{"formula": "alpha-aluminum(III) oxide", "case": "O vacancy (V_O), charge +1, spin 1/2, about C2 symmetry, nucleus: O with 4 Al at 1.84 to 2.01 Å, 1.95 Å from the atom with the most spin, mean of 2 alike", "xc": "r²SCAN on HSE06 geometries", "remark": "in a test radical the isotropic part was over 25% off the all-electron value", "a_iso(¹⁷O) [MHz]": -28.2, "¹⁷O anisotropic HFCC A_aniso (A∥ = A_iso + 2A_aniso) [MHz]": -4.74}
{"formula": "anatase (titanium(IV) oxide)", "case": "Al incorporated on the Ti sublattice adjacent to an O vacancy (Al_Ti–V_O), charge +2, spin 1/2, about C1 symmetry, nucleus: O with 3 Ti at 1.93 to 1.99 Å, 2.71 Å from the atom with the most spin", "xc": "r²SCAN on HSE06 geometries", "remark": "the defect's images may have set the spin's place; in a test radical the isotropic part was over 25% off the all-electron value", "a_iso(¹⁷O) [MHz]": -11.3, "¹⁷O anisotropic HFCC A_aniso (A∥ = A_iso + 2A_aniso) [MHz]": -8.40}